Simulation summary

Within B3LYP-D4/C-PCM, the third transition state in the aqueous cleavage of the Si-N bond of SiCl(OH)2-NHSiH3 (a cluster model of nitride with leftover Cl) by OH⁻ with N(CH3)4⁺ (3 further explicit waters, etchant at 1 mol/L, its parts already together, associative path; at this point: Si-N breaks) is found to have an internuclear distance of the scissile Si–N bond to the leaving group of 2.352 Å and a magnitude of the imaginary vibrational frequency of 177 1/cm. Within B3LYP-D4/C-PCM, the third saddle point on the path by which water, aided by H2SO4, cleaves the Si–N bond of the silicon nitride model compound SiF3-NHSiH3 in aqueous solution (3 further explicit waters, etchant at 1 mol/L, its parts already together, associative path; at this point: Si-O forms and H transfer) is found to have an internuclear distance of the scissile Si–N bond to the leaving group of 1.925 Å, a magnitude of the imaginary vibrational frequency of 60 1/cm, an internuclear distance of the nascent Si–O bond of 2.991 Å and an angle between the forming bond and the leaving-group bond of 74 °. Within B3LYP-D4/C-PCM, TS2 of the aqueous SiF3-NHSi(NH2)3 + H2O reaction assisted by H3PO4 (Si–N cleavage, cluster model of SiN_x) (3 further explicit waters, etchant at 1 mol/L, associative path; at this point: H transfer) is found to have an internuclear distance of the scissile Si–N bond to the leaving group of 1.728 Å and a magnitude of the imaginary vibrational frequency of 479 1/cm. the first intermediate in the aqueous cleavage of the Si-N bond of Si(NHSiH3)2(NH2)-NHSiH3 (a cluster model of silicon nitride) by HF2⁻ with NH4⁺ (3 further explicit waters, etchant at 1 mol/L, its parts already together, associative path; at this point: adduct) was studied in B3LYP-D4/C-PCM, where its internuclear distance of the scissile Si–N bond to the leaving group equals 1.737 Å, its Si-F bond length (entering group) equals 1.751 Å and its new bond–leaving group bond angle equals 90 °. Within B3LYP-D4/C-PCM, the second saddle point for aqueous scission of the Si-N bond in Si(NH2)3-NH2 by the F⁻ anion (silicon nitride cluster model) (no further explicit waters, etchant at 1 mol/L, associative path; at this point: Si-N breaks) is found to have an internuclear distance of the scissile Si–N bond to the leaving group of 2.966 Å and a magnitude of the imaginary vibrational frequency of 131 1/cm. the SiF3-NHSiH3 cluster model of silicon nitride at the third transition state of Si–N cleavage by HF(aq) (1 further explicit water, etchant at 1 mol/L, associative path; at this point: Si-O forms) was studied in B3LYP-D4/C-PCM, where its internuclear distance of the scissile Si–N bond to the leaving group equals 1.925 Å, its magnitude of the imaginary vibrational frequency equals 78 1/cm, its internuclear distance of the nascent Si–O bond equals 3.009 Å and its angle between the forming bond and the leaving-group bond equals 67 °. SiH3N(CH3)2 + HBr → SiH3Br + HN(CH3)2 (gas-phase protonolysis) was studied in ωB97X-D3(BJ), where its d(Si-N) for the reacting bond of reactant 1 equals 1.72 Å, its Mayer bond index for the Si-N bond that reacts in the first reactant equals 1.11, its Hirshfeld charge of Si in the first reactant equals 0.34 e, its length of the reacting H–Br bond in the second reactant equals 1.42 Å and its Mayer bond index for the H-Br bond that reacts in the second reactant equals 0.99. the fourth intermediate in the aqueous cleavage of the Si-N bond of Si(NH2)2(OH)-NHSiH3 (a cluster model of silicon nitride) by acid hydrolysis with H3O⁺ (6 further explicit waters, etchant at 1 mol/L, associative path; at this point: adduct) was studied in B3LYP-D4/C-PCM, where its internuclear distance of the scissile Si–N bond to the leaving group equals 1.736 Å. the third transition state in the aqueous cleavage of the Si-N bond of SiCl(OH)2-NHSiH3 (a cluster model of nitride with leftover Cl) by two HF (3 further explicit waters, etchant at 1 mol/L, its parts already together, associative path; at this point: Si-N breaks) was studied in B3LYP-D4/C-PCM, where its internuclear distance of the scissile Si–N bond to the leaving group equals 2.667 Å and its magnitude of the imaginary vibrational frequency equals 56 1/cm. Within B3LYP-D4/C-PCM, the second intermediate in the aqueous cleavage of the Si-N bond of Si(OPO(OH)2)(OH)2-NHSiH3 (a cluster model of nitride in phosphoric acid) by HF with H3PO4 (3 further explicit waters, etchant at 1 mol/L, its parts already together, associative path; at this point: adduct) is found to have an internuclear distance of the scissile Si–N bond to the leaving group of 1.976 Å, a Si-F bond length (entering group) of 1.688 Å and a new bond–leaving group bond angle of 89 °. Within B3LYP-D4/C-PCM, the third intermediate in the aqueous cleavage of the Si-N bond of SiF2-NH in the ring SiF2NH(SiH2NH)3 (a cluster model of silicon nitride) by water (3 further explicit waters, in pure water, associative path; at this point: adduct) is found to have an internuclear distance of the scissile Si–N bond to the leaving group of 1.859 Å, a Si-O bond length (entering group) of 1.661 Å and a new bond–leaving group bond angle of 114 °. transition state 1 of the aqueous Si(NH2)3-NH2 + H3PO4 reaction (Si-N cleavage, silicon nitride cluster model) (6 further explicit waters, etchant at 1 mol/L, associative path; at this point: Si-O forms and H transfer) was studied in B3LYP-D4/C-PCM, where its internuclear distance of the scissile Si–N bond to the leaving group equals 1.879 Å, its magnitude of the imaginary vibrational frequency equals 81 1/cm, its internuclear distance of the nascent Si–O bond equals 2.491 Å and its angle between the forming bond and the leaving-group bond equals 172 °. Within B3LYP-D4/C-PCM, the fourth transition state in the aqueous cleavage of the Si-N bond of Si(NHSiH3)F2-NHSiH3 (a cluster model of silicon nitride) by two HF (3 further explicit waters, etchant at 1 mol/L, its parts already together, associative path; at this point: Si-O forms) is found to have an internuclear distance of the scissile Si–N bond to the leaving group of 1.892 Å, a magnitude of the imaginary vibrational frequency of 71 1/cm, an internuclear distance of the nascent Si–O bond of 3.048 Å and an angle between the forming bond and the leaving-group bond of 65 °. an intermediate of the gas-phase silylation Rh(Me-amd)(CO)2 + Si2H6 → Rh(SiH3)(CO)2 + SiH3N(C(CH3)(NCH3))(CH3) (singlet, whose only reacting bonds are the old Rh-N and the new Rh-Si; Me-amd: N,N'-dimethylacetamidinate) was studied in ωB97X-D3(BJ), where its Si–N distance (bond formed in the reaction) equals 2.76 Å and its MBO(Si–N) for the bond formed during the reaction equals 0.05. the second intermediate in the aqueous cleavage of the Si-N bond of SiF3-NHBH2 (a cluster model of SiBN) by acid hydrolysis with H3O⁺ (3 further explicit waters, etchant at 1 mol/L, associative path; at this point: adduct) was studied in B3LYP-D4/C-PCM, where its internuclear distance of the scissile Si–N bond to the leaving group equals 1.776 Å. the second transition state in the aqueous cleavage of the Si-N bond of SiCl(OH)2-NHSiH3 (a cluster model of nitride with leftover Cl) by H2F3⁻ (3 further explicit waters, etchant at 1 mol/L, associative path; at this point: H transfer) was studied in B3LYP-D4/C-PCM, where its internuclear distance of the scissile Si–N bond to the leaving group equals 1.792 Å and its magnitude of the imaginary vibrational frequency equals 921 1/cm. Within B3LYP-D4/C-PCM, the intermediate in the aqueous cleavage of the Si-N bond of Si(CH2SiH3)(OH)2-NHSiH3 (a cluster model of SiCN) by two HF (3 further explicit waters, etchant at 1 mol/L, its parts already together, associative path; at this point: adduct) is found to have an internuclear distance of the scissile Si–N bond to the leaving group of 2.105 Å, a Si-F bond length (entering group) of 1.701 Å and a new bond–leaving group bond angle of 174 °. Within ωB97X-D3(BJ), the reactant complex of the gas-phase reaction Si(CH3)2(N(CH3)2)2 + Si(OH)3(Si(OH)3) → Si(CH3)2(N(CH3)2)(Si(OH)3) + Si(OH)3(N(CH3)2) (singlet; second reactant: a molecular model of an oxygen vacancy, which is an Si-Si bond; surface modeled: silica) is found to have a Si–N distance (bond formed in the reaction) of 3.96 Å and a MBO(Si–N) for the bond formed during the reaction of 0.00. Within B3LYP-D4/C-PCM, the first intermediate in the aqueous cleavage of the Si-N bond of Si(NH2)2(OH)-NH2 (a cluster model of silicon nitride) by HO2⁻ (keeping its O-O bond) (3 further explicit waters, etchant at 1 mol/L, associative path; at this point: adduct) is found to have an internuclear distance of the scissile Si–N bond to the leaving group of 1.769 Å. Within B3LYP-D4/C-PCM, the first intermediate along the pathway for F⁻-induced breaking of the Si-N bond of the SiNₓ model cluster Si(NH2)2(OH)-NHSiH3 in water (6 further explicit waters, etchant at 1 mol/L, associative path; at this point: adduct) is found to have an internuclear distance of the scissile Si–N bond to the leaving group of 1.766 Å, a Si-F bond length (entering group) of 1.777 Å and a new bond–leaving group bond angle of 87 °. Within B3LYP-D4/C-PCM, the first transition state in the aqueous cleavage of the Si-N bond of Si(SiH3)2(NH2)-NHSiH3 (a cluster model of silicon-rich nitride) by HF with H3O⁺ (3 further explicit waters, etchant at 1 mol/L, its parts already together, associative path; at this point: Si-F forms and 2 H transfers) is found to have an internuclear distance of the scissile Si–N bond to the leaving group of 1.722 Å, a magnitude of the imaginary vibrational frequency of 141 1/cm, an internuclear distance of the nascent Si–F bond of 2.406 Å and an angle between the forming bond and the leaving-group bond of 84 °. Within B3LYP-D4/C-PCM, the Si(OH)2F-NHSiH3 cluster (model of silicon nitride) at the second transition state of aqueous Si-N cleavage by HF with HCl (3 further explicit waters, etchant at 1 mol/L, its parts already together, associative path; at this point: Si-N breaks) is found to have an internuclear distance of the scissile Si–N bond to the leaving group of 2.846 Å and a magnitude of the imaginary vibrational frequency of 70 1/cm. Within ωB97X-D3(BJ), the transition state of the gas-phase ligand exchange Sc(Me-amd)Cp2 + SiH2Cl2 → ScCp2Cl + SiH2ClN(C(CH3)(NCH3))(CH3) (singlet path, step 2 of 2; Me-amd: N,N'-dimethylacetamidinate) is found to have a Si–N distance (bond formed in the reaction) of 1.84 Å and a MBO(Si–N) for the bond formed during the reaction of 0.80. SiF3-N(CH3)SiH3 + H2O + H3PO4 (aq), TS3 of Si-N hydrolysis, SiCN cluster model (3 further explicit waters, etchant at 1 mol/L, associative path; at this point: Si-O forms) was studied in B3LYP-D4/C-PCM, where its internuclear distance of the scissile Si–N bond to the leaving group equals 1.939 Å, its magnitude of the imaginary vibrational frequency equals 91 1/cm, its internuclear distance of the nascent Si–O bond equals 2.782 Å and its angle between the forming bond and the leaving-group bond equals 91 °.